According to transition-state theory on HSE06-D3(BJ)//r2SCAN+rVV10, the reaction Si3H8(g) → SiH(SiH3)2* + H* (dissociative adsorption) at neighbouring atoms of two dimers in one row (bare Si and bare Si) on otherwise H-passivated Si(001)-2×1 surface (2.36 nm² cell) (remark: r2SCAN+rVV10 missed its lab check on barriers; the saddle may be that of another motion) has a log10(rate/s⁻¹) per free site from the gas at 1 Torr, 600 °C of 4.1, a log10(rate/s⁻¹) per free site from the gas at 1 Torr, 800 °C of 3.6, a log10(rate/s⁻¹) per free site from the gas at 1 Torr, 1000 °C of 3.2, a base-10 logarithm of the rate constant (s⁻¹) at 400 °C, with the adsorbed state as the initial state of 11.9, a base-10 logarithm of the rate constant (s⁻¹) at 600 °C, with the adsorbed state as the initial state of 12.0 and a base-10 logarithm of the rate constant (s⁻¹) at 800 °C, with the adsorbed state as the initial state of 12.1.